{"formula": "the second transition state in the aqueous oxidation of the Si-C bond of Si(OSiH3)2(OH)-CH3 (a cluster model of a low-k organosilicate) by H2SO5", "case": "3 further explicit waters, etchant at 1 mol/L, its parts already together, multistep oxidation; at this point: C-O forms, Si-C breaks, O-O breaks and 2 H transfers", "xc": "ωB97M-V/SMD//B3LYP-D4", "remark": "probably too high, as this functional overestimates saddles with a long O-O bond", "Wiberg index of the scissile Si–C bond to the leaving group": 0.53, "central Si atomic charge (IAO) [e]": 1.81, "q_IAO(leaving C) [e]": -0.77}